{"formula": "Sr4ZnIn3", "sg": "P4/mmm, tetragonal", "case": "(1 0 0) surface plane, top layer a half layer of Sr, then ZnIn3", "xc": "r2SCAN meta-GGA", "outward relaxation of surface Sr atoms relative to the slab center [Å]": -0.23}